Relaxed structures from a DFT study of the reaction O-Cu(hfac)* + H2O → O-Cu(OH)* + Hhfac (co-reactant's ligand exchange; following O-H* + Cu(hfac)2 → O-Cu(hfac)* + Hhfac; the grafted Cu is bonded to one O of the surface) on α-cristobalite SiO2(101) with 4.9 single silanols per nm²

They can include metastable forms and reference structures, such as a clean host or a free molecule. Learned potentials proposed many of the starting structures, and made any amorphous part.

A slab (C5CuF6H18O67Si32, net moment 1 μB), relaxed in r2SCAN+rVV10 with the first 40 atoms held:
129
Lattice="12.8567 0 0 -2.0524 12.6918 0 0 0 27.5" pbc="T T F"
H 7.08 2.814 6
H 3.353 5.987 6
H -0.375 9.16 6
H 8.755 12.333 6
H 1.73 0.184 6.474
H 10.859 3.357 6.474
H 7.132 6.53 6.474
H 3.405 9.703 6.474
O 5.86 1.102 7.332
O 2.133 4.275 7.332
O 11.262 7.448 7.332
O 7.535 10.621 7.332
Si 6.589 2.542 7.355
Si 2.862 5.715 7.355
Si -0.866 8.888 7.355
Si 8.264 12.061 7.355
Si 2.254 0.294 7.843
O 9.266 0.518 7.774
Si 11.383 3.467 7.843
O 5.539 3.691 7.774
Si 7.656 6.64 7.843
O 1.812 6.864 7.774
Si 3.929 9.813 7.843
O 10.942 10.037 7.774
O 0 2.816 7.898
O 9.129 5.989 7.898
O 5.402 9.162 7.898
O 1.675 12.335 7.898
Si 5.232 0.017 8.345
O 2.383 1.84 8.29
Si 1.505 3.19 8.345
O 11.512 5.013 8.29
Si 10.634 6.363 8.345
O 7.785 8.186 8.29
Si 6.907 9.536 8.345
O 4.058 11.358 8.29
O 7.806 2.577 8.414
O 4.078 5.75 8.414
O 0.351 8.923 8.414
O 9.48 12.096 8.414
Si 5.382 4.897 8.848
Si 9.102 1.718 8.851
O 10.408 2.669 8.866
O 6.682 5.852 8.862
Si 1.65 8.066 8.857
O 2.953 9.02 8.863
Si 10.776 11.237 8.853
O -0.775 12.189 8.865
O 5.225 0.619 9.848
O 1.536 3.794 9.843
O 10.663 7.009 9.822
O 6.975 10.188 9.811
O 8.86 1.154 10.345
O 10.547 10.658 10.342
O 5.219 4.344 10.355
O 1.463 7.503 10.361
O 9.281 5.293 11.235
O 5.458 8.529 11.168
Si 6.273 9.926 11.227
Si 4.587 0.415 11.317
O 0.084 2.142 11.291
Si 0.878 3.549 11.295
Si 10.017 6.736 11.268
O 1.709 11.719 11.364
O 5.255 11.141 11.524
O -0.13 4.772 11.612
O 8.963 7.91 11.617
O 3.638 1.67 11.674
Si 9.396 1.317 11.864
Si 5.719 4.592 11.875
Si 1.937 7.711 11.899
Si 11.042 10.831 11.874
O 10.86 0.671 11.991
O 7.178 3.962 12.133
O 3.421 7.112 12.124
O -0.351 10.187 12.054
O 5.834 6.16 12.247
O 9.521 2.87 12.289
Si 4.963 7.514 12.336
O 2.038 9.271 12.302
O -1.684 12.386 12.292
O 5.779 0.402 12.421
Si 12.378 1.074 12.384
O 2.032 3.579 12.433
Si 8.737 4.278 12.383
O 11.183 6.775 12.388
O 7.405 9.914 12.38
Si 1.158 10.628 12.444
Si 8.724 9.048 12.746
Si 5.052 12.22 12.708
O 8.37 0.519 12.837
Si 3.413 2.824 12.791
O 4.655 3.852 12.832
Si -0.362 5.898 12.753
O 0.911 6.892 12.846
O 9.995 10.042 12.829
O 8.974 4.974 13.839
O 5.191 8.264 13.775
O 12.496 1.724 13.855
O 1.238 11.225 13.934
H 6.082 8.182 14.145
H 5.008 10.447 14.081
O 4.782 11.391 14.099
H 9.884 4.939 14.17
O -0.727 5.176 14.168
O 8.354 8.342 14.168
O 3.246 2.206 14.285
H -0.341 4.308 14.337
H 8.727 7.47 14.338
H 0.193 1.196 14.49
H 4.058 1.885 14.71
H -0.326 12.297 14.807
F 7.123 2.582 14.925
H 2.079 1.065 15.027
Cu 2.543 11.565 15.118
O 1.433 0.387 15.299
O 5.192 0.657 15.475
C 6.63 2.368 16.151
C 6.161 0.909 16.252
F 5.594 3.195 16.333
O 3.446 10.806 16.565
F 7.573 2.668 17.046
C 6.81 0.031 17.105
C 4.364 11.388 17.2
F 5.786 9.537 17.426
H 7.628 0.387 17.71
C 5.122 10.447 18.151
F 6.006 11.1 18.912
F 4.27 9.806 18.952

A slab (C5CuF6H18O67Si32, net moment 1 μB), relaxed in r2SCAN+rVV10 with the first 40 atoms held:
129
Lattice="12.8567 0 0 -2.0524 12.6918 0 0 0 27.5" pbc="T T F"
H 7.08 2.814 6
H 3.353 5.987 6
H -0.375 9.16 6
H 8.755 12.333 6
H 1.73 0.184 6.474
H 10.859 3.357 6.474
H 7.132 6.53 6.474
H 3.405 9.703 6.474
O 5.86 1.102 7.332
O 2.133 4.275 7.332
O 11.262 7.448 7.332
O 7.535 10.621 7.332
Si 6.589 2.542 7.355
Si 2.862 5.715 7.355
Si -0.866 8.888 7.355
Si 8.264 12.061 7.355
Si 2.254 0.294 7.843
O 9.266 0.518 7.774
Si 11.383 3.467 7.843
O 5.539 3.691 7.774
Si 7.656 6.64 7.843
O 1.812 6.864 7.774
Si 3.929 9.813 7.843
O 10.942 10.037 7.774
O 0 2.816 7.898
O 9.129 5.989 7.898
O 5.402 9.162 7.898
O 1.675 12.335 7.898
Si 5.232 0.017 8.345
O 2.383 1.84 8.29
Si 1.505 3.19 8.345
O 11.512 5.013 8.29
Si 10.634 6.363 8.345
O 7.785 8.186 8.29
Si 6.907 9.536 8.345
O 4.058 11.358 8.29
O 7.806 2.577 8.414
O 4.078 5.75 8.414
O 0.351 8.923 8.414
O 9.48 12.096 8.414
Si 9.104 1.719 8.853
O 10.408 2.672 8.865
Si 5.38 4.895 8.853
O 6.682 5.85 8.862
Si 1.65 8.067 8.856
O 2.954 9.02 8.863
Si 10.776 11.236 8.85
O -0.775 12.189 8.865
O 5.227 0.628 9.843
O 1.525 3.809 9.833
O 10.661 7.007 9.823
O 6.976 10.184 9.814
O 10.55 10.643 10.335
O 8.883 1.154 10.351
O 5.209 4.349 10.362
O 1.462 7.513 10.363
O 9.252 5.317 11.244
O 5.461 8.531 11.182
Si 6.271 9.931 11.229
Si 4.572 0.436 11.306
O 0.058 2.187 11.3
Si 0.87 3.586 11.288
Si 10.006 6.75 11.269
O 1.695 11.737 11.346
O 5.254 11.151 11.515
O -0.134 4.817 11.595
O 8.965 7.941 11.607
O 3.624 1.69 11.65
Si 9.397 1.334 11.877
Si 5.691 4.583 11.892
Si 1.931 7.734 11.899
Si 11.042 10.847 11.862
O 10.864 0.704 12.055
O 7.158 3.967 12.144
O 3.41 7.13 12.136
O -0.355 10.201 12.072
O -1.676 12.409 12.236
O 9.505 2.891 12.292
O 5.809 6.154 12.268
Si 4.954 7.518 12.348
O 2.041 9.296 12.294
O 5.765 0.411 12.412
Si 12.4 1.097 12.392
O 2.031 3.626 12.408
Si 8.714 4.294 12.389
O 11.163 6.79 12.399
O 7.4 9.931 12.388
Si 1.158 10.652 12.434
Si 8.727 9.072 12.744
Si 5.039 12.233 12.692
O 8.358 0.53 12.835
Si 3.376 2.816 12.8
O 4.637 3.834 12.85
Si -0.369 5.927 12.751
O 0.893 6.934 12.85
O 9.989 10.08 12.833
O 8.955 4.988 13.846
O 5.184 8.274 13.785
O -0.262 1.713 13.87
O 1.25 11.258 13.923
H 5.021 10.457 14.064
O 4.759 11.391 14.08
O 3.105 2.169 14.248
H 9.865 4.945 14.175
O -0.721 5.197 14.164
H 6.071 8.181 14.161
O 8.381 8.356 14.167
H 8.728 7.468 14.308
H -0.275 4.366 14.364
H 0.288 1.159 14.474
H 3.841 1.759 14.721
H -0.171 12.228 14.714
F 6.968 2.622 14.899
Cu 2.59 11.479 15.107
O -0.859 12.592 15.303
O 5.113 0.613 15.473
H -1.416 11.836 15.51
C 6.481 2.394 16.124
C 6.08 0.914 16.231
F 5.413 3.176 16.304
O 3.529 10.773 16.549
F 7.412 2.737 17.019
C 6.791 0.068 17.072
C 4.421 11.408 17.172
F 5.937 9.63 17.382
H 7.598 0.468 17.663
C 5.24 10.511 18.114
F 4.435 9.832 18.933
F 6.105 11.209 18.857

A slab (C5CuF6H18O67Si32, net moment 1 μB), relaxed in r2SCAN+rVV10 with the first 40 atoms held:
129
Lattice="12.8567 0 0 -2.0524 12.6918 0 0 0 27.5" pbc="T T F"
H 7.08 2.814 6
H 3.353 5.987 6
H -0.375 9.16 6
H 8.755 12.333 6
H 1.73 0.184 6.474
H 10.859 3.357 6.474
H 7.132 6.53 6.474
H 3.405 9.703 6.474
O 5.86 1.102 7.332
O 2.133 4.275 7.332
O 11.262 7.448 7.332
O 7.535 10.621 7.332
Si 6.589 2.542 7.355
Si 2.862 5.715 7.355
Si -0.866 8.888 7.355
Si 8.264 12.061 7.355
Si 2.254 0.294 7.843
O 9.266 0.518 7.774
Si 11.383 3.467 7.843
O 5.539 3.691 7.774
Si 7.656 6.64 7.843
O 1.812 6.864 7.774
Si 3.929 9.813 7.843
O 10.942 10.037 7.774
O 0 2.816 7.898
O 9.129 5.989 7.898
O 5.402 9.162 7.898
O 1.675 12.335 7.898
Si 5.232 0.017 8.345
O 2.383 1.84 8.29
Si 1.505 3.19 8.345
O 11.512 5.013 8.29
Si 10.634 6.363 8.345
O 7.785 8.186 8.29
Si 6.907 9.536 8.345
O 4.058 11.358 8.29
O 7.806 2.577 8.414
O 4.078 5.75 8.414
O 0.351 8.923 8.414
O 9.48 12.096 8.414
Si 9.109 1.722 8.848
O 10.407 2.68 8.863
Si 5.377 4.892 8.851
O 6.678 5.85 8.864
Si 1.648 8.065 8.852
O 2.957 9.014 8.864
Si 10.78 11.236 8.856
O -0.777 12.195 8.862
O 5.246 0.632 9.839
O 1.522 3.846 9.815
O 10.648 7.01 9.822
O 6.927 10.168 9.83
O 8.942 1.149 10.349
O 5.192 4.313 10.348
O 1.437 7.487 10.344
O 10.582 10.658 10.35
O 0.068 2.183 11.228
O 9.144 5.389 11.235
Si 4.559 0.408 11.286
Si 0.844 3.605 11.252
Si 9.961 6.787 11.258
O 5.438 8.56 11.279
Si 6.246 9.965 11.271
O 1.703 11.704 11.28
O 3.588 1.662 11.597
O -0.181 4.811 11.578
O 8.958 8.01 11.587
O 5.257 11.2 11.584
Si 9.422 1.402 11.875
Si 5.649 4.534 11.885
Si 1.894 7.723 11.88
Si 11.077 10.87 11.883
O 3.365 7.081 12.115
O -0.327 10.234 12.125
O 10.878 0.787 12.17
O 9.523 2.973 12.223
O 7.12 3.933 12.158
O 5.769 6.114 12.228
O 2.048 9.278 12.245
O -1.665 12.442 12.234
Si 4.904 7.463 12.343
O 5.729 0.423 12.42
Si 12.44 1.137 12.376
O 2 3.632 12.379
Si 8.665 4.332 12.373
O 11.11 6.782 12.397
O 7.394 9.979 12.414
Si 1.211 10.666 12.455
Si 3.32 2.771 12.749
Si -0.414 5.925 12.734
Si 8.731 9.122 12.744
Si 5.041 12.328 12.726
O 8.352 0.641 12.822
O 4.584 3.784 12.838
O 0.846 6.931 12.829
O 9.995 10.12 12.837
O -0.151 1.813 13.835
O 8.905 4.999 13.842
O 5.059 8.093 13.857
O 1.433 11.323 13.878
H 0.768 1.769 14.145
O -0.756 5.185 14.146
O 2.932 2.073 14.157
H 9.818 4.966 14.161
H 5.965 8.189 14.183
O 8.369 8.393 14.159
O 4.853 11.605 14.191
H -0.369 4.314 14.293
H 8.757 7.528 14.327
H 3.522 1.403 14.54
H 3.606 8.834 14.565
H 5.653 11.215 14.556
F 6.418 2.558 14.794
O 2.811 9.11 15.075
Cu 2.642 11.124 15.247
O 4.798 0.399 15.557
C 5.934 2.411 16.034
H 2.985 8.793 15.97
F 4.801 3.111 16.133
C 5.681 0.915 16.293
F 6.821 2.937 16.888
O 3.547 10.791 16.909
C 6.454 0.287 17.27
C 4.268 11.622 17.525
H 7.15 0.87 17.849
F 5.871 10.019 18.163
C 5.079 10.983 18.66
F 5.856 11.862 19.302
F 4.259 10.42 19.556

A slab (C5CuF6H18O67Si32, net moment 1 μB), relaxed in r2SCAN+rVV10 with the first 40 atoms held:
129
Lattice="12.8567 0 0 -2.0524 12.6918 0 0 0 27.5" pbc="T T F"
H 7.08 2.814 6
H 3.353 5.987 6
H -0.375 9.16 6
H 8.755 12.333 6
H 1.73 0.184 6.474
H 10.859 3.357 6.474
H 7.132 6.53 6.474
H 3.405 9.703 6.474
O 5.86 1.102 7.332
O 2.133 4.275 7.332
O 11.262 7.448 7.332
O 7.535 10.621 7.332
Si 6.589 2.542 7.355
Si 2.862 5.715 7.355
Si -0.866 8.888 7.355
Si 8.264 12.061 7.355
Si 2.254 0.294 7.843
O 9.266 0.518 7.774
Si 11.383 3.467 7.843
O 5.539 3.691 7.774
Si 7.656 6.64 7.843
O 1.812 6.864 7.774
Si 3.929 9.813 7.843
O 10.942 10.037 7.774
O 0 2.816 7.898
O 9.129 5.989 7.898
O 5.402 9.162 7.898
O 1.675 12.335 7.898
Si 5.232 0.017 8.345
O 2.383 1.84 8.29
Si 1.505 3.19 8.345
O 11.512 5.013 8.29
Si 10.634 6.363 8.345
O 7.785 8.186 8.29
Si 6.907 9.536 8.345
O 4.058 11.358 8.29
O 7.806 2.577 8.414
O 4.078 5.75 8.414
O 0.351 8.923 8.414
O 9.48 12.096 8.414
Si 9.109 1.722 8.847
Si 1.651 8.068 8.849
O 10.407 2.68 8.862
Si 5.378 4.891 8.851
O 6.677 5.851 8.863
O 2.956 9.017 8.865
Si 10.779 11.237 8.856
O -0.775 12.192 8.863
O 5.241 0.627 9.841
O 1.528 3.85 9.812
O 10.651 7.011 9.822
O 6.916 10.161 9.833
O 8.943 1.146 10.346
O 5.196 4.3 10.343
O 1.455 7.5 10.351
O 10.569 10.666 10.352
O 0.086 2.164 11.211
Si 0.851 3.591 11.247
O 9.134 5.396 11.229
Si 4.57 0.397 11.294
Si 9.961 6.786 11.258
O 5.435 8.566 11.315
Si 6.248 9.969 11.283
O 1.745 11.67 11.297
O 3.57 1.627 11.611
O -0.19 4.784 11.571
O 8.969 8.016 11.589
O 5.267 11.21 11.598
Si 9.43 1.409 11.868
Si 5.652 4.519 11.881
Si 1.895 7.69 11.892
Si 11.069 10.873 11.883
O -0.33 10.241 12.099
O 10.886 0.789 12.157
O 9.539 2.982 12.202
O 7.125 3.921 12.157
O 5.766 6.098 12.215
O 3.377 7.103 12.168
O -1.663 12.44 12.249
O 1.997 9.239 12.348
O 5.742 0.441 12.421
Si 12.445 1.139 12.372
O 2.006 3.623 12.373
Si 8.668 4.331 12.367
O 11.116 6.768 12.393
Si 4.93 7.46 12.388
O 7.409 9.989 12.412
Si 1.191 10.677 12.477
Si -0.424 5.889 12.733
Si 8.735 9.123 12.749
Si 5.054 12.345 12.736
O 8.362 0.661 12.823
Si 3.319 2.752 12.755
O 4.589 3.757 12.824
O 0.852 6.879 12.826
O 10.004 10.114 12.846
O -0.153 1.835 13.822
O 8.912 4.991 13.836
O 5.148 8.052 13.903
O 1.411 11.305 13.908
H 0.76 1.787 14.148
O -0.777 5.15 14.14
H 2.432 9.052 14.089
O 2.92 2.073 14.167
H 9.822 4.947 14.162
H 6.067 8.093 14.206
O 8.36 8.391 14.157
O 4.848 11.648 14.203
H -0.393 4.279 14.294
H 8.792 7.555 14.363
H 3.477 1.388 14.573
H 5.615 11.21 14.585
H 3.712 8.834 14.915
O 2.8 9.174 14.984
Cu 2.678 11.135 15.272
F 5.639 2.939 15.354
O 4.638 0.36 15.707
C 5.408 0.92 16.538
C 5.299 2.454 16.555
F 4.044 2.828 16.822
O 3.833 10.768 16.76
C 6.323 0.324 17.4
C 4.436 11.636 17.439
F 6.1 3.017 17.467
F 6.488 10.512 17.61
H 6.916 0.946 18.049
C 5.504 11.036 18.366
F 4.992 10.057 19.113
F 6.053 11.942 19.181

A slab (C5CuF6H16O66Si32, net moment 1 μB), relaxed in r2SCAN+rVV10 with the first 40 atoms held:
126
Lattice="12.8567 0 0 -2.0524 12.6918 0 0 0 27.5" pbc="T T F"
H 7.08 2.814 6
H 3.353 5.987 6
H -0.375 9.16 6
H 8.755 12.333 6
H 1.73 0.184 6.474
H 10.859 3.357 6.474
H 7.132 6.53 6.474
H 3.405 9.703 6.474
O 5.86 1.102 7.332
O 2.133 4.275 7.332
O 11.262 7.448 7.332
O 7.535 10.621 7.332
Si 6.589 2.542 7.355
Si 2.862 5.715 7.355
Si -0.866 8.888 7.355
Si 8.264 12.061 7.355
Si 2.254 0.294 7.843
O 9.266 0.518 7.774
Si 11.383 3.467 7.843
O 5.539 3.691 7.774
Si 7.656 6.64 7.843
O 1.812 6.864 7.774
Si 3.929 9.813 7.843
O 10.942 10.037 7.774
O 0 2.816 7.898
O 9.129 5.989 7.898
O 5.402 9.162 7.898
O 1.675 12.335 7.898
Si 5.232 0.017 8.345
O 2.383 1.84 8.29
Si 1.505 3.19 8.345
O 11.512 5.013 8.29
Si 10.634 6.363 8.345
O 7.785 8.186 8.29
Si 6.907 9.536 8.345
O 4.058 11.358 8.29
O 7.806 2.577 8.414
O 4.078 5.75 8.414
O 0.351 8.923 8.414
O 9.48 12.096 8.414
Si 9.107 1.719 8.854
O 10.408 2.676 8.864
Si 5.379 4.895 8.854
O 6.681 5.848 8.863
Si 1.65 8.065 8.854
O 2.953 9.02 8.863
Si 10.777 11.236 8.853
O -0.776 12.191 8.864
O 5.222 0.628 9.843
O 1.521 3.835 9.821
O 10.655 7.011 9.821
O 6.959 10.183 9.816
O 1.461 7.486 10.35
O 10.554 10.656 10.342
O 8.925 1.154 10.359
O 5.197 4.345 10.363
O 0.078 2.169 11.248
O 9.208 5.346 11.237
O 5.445 8.541 11.2
Si 6.258 9.941 11.237
Si 4.567 0.432 11.307
Si 0.847 3.595 11.261
Si 9.982 6.769 11.261
O 1.695 11.735 11.353
O 5.25 11.168 11.53
O 3.61 1.687 11.647
O -0.179 4.8 11.587
O 8.954 7.97 11.593
Si 9.402 1.366 11.894
Si 5.67 4.58 11.896
Si 1.923 7.716 11.886
Si 11.049 10.851 11.873
O 3.401 7.113 12.14
O -0.351 10.203 12.075
O 10.872 0.763 12.152
O 7.135 3.963 12.153
O -1.673 12.418 12.242
O 9.497 2.929 12.28
O 5.794 6.15 12.267
O 2.035 9.279 12.255
O 5.76 0.43 12.413
Si 12.428 1.115 12.38
O 2.004 3.638 12.387
Si 8.686 4.32 12.386
O 11.139 6.794 12.391
Si 4.941 7.516 12.358
O 7.391 9.949 12.391
Si 1.167 10.64 12.443
Si -0.397 5.924 12.736
Si 8.719 9.09 12.742
Si 5.038 12.258 12.702
O 8.351 0.565 12.835
Si 3.344 2.821 12.777
O 0.878 6.913 12.83
O 9.983 10.091 12.831
O 4.61 3.827 12.854
O -0.184 1.779 13.848
O 8.928 5.015 13.842
O 5.174 8.254 13.801
O 1.295 11.205 13.931
H 5.046 10.513 14.111
O 4.771 11.443 14.105
H 0.722 1.725 14.184
O 2.988 2.173 14.219
H 9.84 4.98 14.166
O -0.754 5.201 14.153
H 6.069 8.173 14.162
O 8.362 8.361 14.156
H -0.335 4.353 14.338
H 8.728 7.482 14.306
H 3.69 1.706 14.696
F 6.886 2.714 14.892
Cu 2.58 11.501 15.127
O 5.033 0.663 15.461
C 6.34 2.502 16.096
C 5.98 1.013 16.225
F 5.241 3.256 16.196
O 3.528 10.86 16.599
F 7.21 2.9 17.029
C 6.706 0.211 17.094
C 4.381 11.542 17.225
F 6.005 9.873 17.512
H 7.487 0.652 17.691
C 5.215 10.703 18.207
F 4.422 9.971 18.99
F 5.993 11.461 18.988

A slab (CuH16O65Si32, net moment 1 μB), relaxed in r2SCAN+rVV10 with the first 40 atoms held:
114
Lattice="12.8567 0 0 -2.0524 12.6918 0 0 0 27.5" pbc="T T F"
H 7.08 2.814 6
H 3.353 5.987 6
H -0.375 9.16 6
H 8.755 12.333 6
H 1.73 0.184 6.474
H 10.859 3.357 6.474
H 7.132 6.53 6.474
H 3.405 9.703 6.474
O 5.86 1.102 7.332
O 2.133 4.275 7.332
O 11.262 7.448 7.332
O 7.535 10.621 7.332
Si 6.589 2.542 7.355
Si 2.862 5.715 7.355
Si -0.866 8.888 7.355
Si 8.264 12.061 7.355
Si 2.254 0.294 7.843
O 9.266 0.518 7.774
Si 11.383 3.467 7.843
O 5.539 3.691 7.774
Si 7.656 6.64 7.843
O 1.812 6.864 7.774
Si 3.929 9.813 7.843
O 10.942 10.037 7.774
O 0 2.816 7.898
O 9.129 5.989 7.898
O 5.402 9.162 7.898
O 1.675 12.335 7.898
Si 5.232 0.017 8.345
O 2.383 1.84 8.29
Si 1.505 3.19 8.345
O 11.512 5.013 8.29
Si 10.634 6.363 8.345
O 7.785 8.186 8.29
Si 6.907 9.536 8.345
O 4.058 11.358 8.29
O 7.806 2.577 8.414
O 4.078 5.75 8.414
O 0.351 8.923 8.414
O 9.48 12.096 8.414
Si 9.107 1.719 8.853
O 10.407 2.675 8.865
Si 5.379 4.895 8.853
O 6.68 5.851 8.862
Si 1.649 8.062 8.851
O 2.951 9.021 8.862
Si 10.78 11.236 8.855
O -0.776 12.193 8.864
O 5.219 0.658 9.828
O 1.527 3.823 9.828
O 10.659 7.012 9.819
O 6.923 10.197 9.818
O 1.462 7.445 10.33
O 10.578 10.655 10.347
O 8.924 1.146 10.358
O 5.211 4.337 10.358
O 9.214 5.348 11.237
O 5.459 8.534 11.213
Si 4.54 0.457 11.276
O 0.08 2.17 11.262
Si 0.862 3.589 11.276
Si 9.993 6.769 11.262
Si 6.263 9.935 11.259
O 1.716 11.737 11.325
O 3.578 1.693 11.642
O -0.161 4.8 11.596
O 8.968 7.971 11.595
O 5.239 11.138 11.628
Si 9.421 1.367 11.885
Si 5.685 4.572 11.89
Si 1.941 7.694 11.858
Si 11.08 10.85 11.879
O 10.88 0.748 12.145
O 3.414 7.078 12.113
O -0.318 10.214 12.095
O 7.15 3.947 12.154
O 2.074 9.265 12.159
O -1.656 12.418 12.246
O 9.52 2.929 12.263
O 5.818 6.142 12.256
O 5.758 0.491 12.367
Si 12.437 1.108 12.388
O 2.007 3.624 12.415
Si 8.7 4.316 12.382
O 11.152 6.792 12.389
Si 4.947 7.496 12.357
O 7.42 9.956 12.386
Si 1.22 10.62 12.422
Si -0.38 5.93 12.739
Si 8.744 9.092 12.745
Si 5.023 12.317 12.697
O 8.357 0.582 12.84
Si 3.357 2.816 12.808
O 4.624 3.824 12.843
O 0.893 6.922 12.822
O 10.013 10.085 12.832
O 8.944 4.993 13.844
O 5.151 8.222 13.808
O -0.197 1.761 13.862
O 1.458 11.128 13.909
H 0.691 1.684 14.236
O 3.087 2.159 14.249
H 9.855 4.963 14.169
O -0.74 5.223 14.162
H 6.046 8.17 14.17
O 8.379 8.374 14.16
O 4.607 11.641 14.168
H 8.769 7.512 14.339
H 4.781 10.693 14.272
H -0.28 4.409 14.389
Cu 2.664 12.235 14.635
H 3.859 1.894 14.827
O 5.015 1.027 15.601
H 5.918 1.339 15.696

A slab (CuH16O65Si32, net moment 1 μB), relaxed in r2SCAN+rVV10 with the first 40 atoms held:
114
Lattice="12.8567 0 0 -2.0524 12.6918 0 0 0 27.5" pbc="T T F"
H 7.08 2.814 6
H 3.353 5.987 6
H -0.375 9.16 6
H 8.755 12.333 6
H 1.73 0.184 6.474
H 10.859 3.357 6.474
H 7.132 6.53 6.474
H 3.405 9.703 6.474
O 5.86 1.102 7.332
O 2.133 4.275 7.332
O 11.262 7.448 7.332
O 7.535 10.621 7.332
Si 6.589 2.542 7.355
Si 2.862 5.715 7.355
Si -0.866 8.888 7.355
Si 8.264 12.061 7.355
Si 2.254 0.294 7.843
O 9.266 0.518 7.774
Si 11.383 3.467 7.843
O 5.539 3.691 7.774
Si 7.656 6.64 7.843
O 1.812 6.864 7.774
Si 3.929 9.813 7.843
O 10.942 10.037 7.774
O 0 2.816 7.898
O 9.129 5.989 7.898
O 5.402 9.162 7.898
O 1.675 12.335 7.898
Si 5.232 0.017 8.345
O 2.383 1.84 8.29
Si 1.505 3.19 8.345
O 11.512 5.013 8.29
Si 10.634 6.363 8.345
O 7.785 8.186 8.29
Si 6.907 9.536 8.345
O 4.058 11.358 8.29
O 7.806 2.577 8.414
O 4.078 5.75 8.414
O 0.351 8.923 8.414
O 9.48 12.096 8.414
Si 9.108 1.719 8.854
O 10.407 2.676 8.866
Si 5.377 4.894 8.859
O 6.681 5.848 8.863
Si 1.649 8.063 8.852
O 2.953 9.019 8.862
Si 10.78 11.236 8.856
O -0.776 12.195 8.862
O 5.211 0.653 9.836
O 1.513 3.854 9.808
O 10.646 7.005 9.824
O 6.956 10.186 9.816
O 1.453 7.462 10.336
O 10.591 10.653 10.349
O 8.933 1.145 10.361
O 5.195 4.354 10.374
O 0.078 2.191 11.242
Si 0.839 3.623 11.249
O 5.459 8.519 11.188
Si 6.262 9.922 11.235
Si 4.536 0.455 11.29
O 9.188 5.353 11.252
Si 9.971 6.773 11.265
O 1.705 11.74 11.332
O 5.228 11.135 11.534
O -0.198 4.821 11.569
O 8.952 7.984 11.591
O 3.579 1.691 11.671
Si 9.411 1.364 11.896
Si 5.65 4.575 11.917
Si 1.916 7.713 11.868
Si 11.074 10.868 11.885
O 3.393 7.103 12.124
O -0.328 10.238 12.14
O 10.883 0.785 12.177
O 7.118 3.962 12.178
O 2.05 9.278 12.192
O -1.668 12.441 12.23
O 9.471 2.926 12.281
O 5.777 6.145 12.3
O 5.758 0.463 12.386
Si 12.446 1.141 12.386
O 2.007 3.694 12.356
Si 8.67 4.322 12.398
O 11.125 6.802 12.398
Si 4.927 7.513 12.353
O 7.39 9.957 12.389
Si 1.214 10.649 12.458
Si 5.026 12.27 12.648
Si -0.405 5.935 12.732
Si 8.728 9.106 12.741
O 8.358 0.53 12.826
Si 3.303 2.834 12.805
O 0.868 6.927 12.821
O 9.988 10.11 12.826
O 4.595 3.813 12.87
O -0.14 1.81 13.844
O 5.141 8.295 13.781
O 8.925 5.003 13.857
O 1.455 11.184 13.932
H 0.788 1.819 14.135
O -0.752 5.203 14.146
H 4.818 10.511 14.091
O 4.625 11.466 14.067
O 2.864 2.215 14.219
H 9.839 4.969 14.174
H 6.031 8.217 14.153
O 8.368 8.387 14.158
H -0.321 4.362 14.333
H 8.759 7.525 14.334
Cu 2.824 12.085 14.729
H 3.453 1.691 14.837
O 4.322 0.747 15.77
H 3.844 0.491 16.565
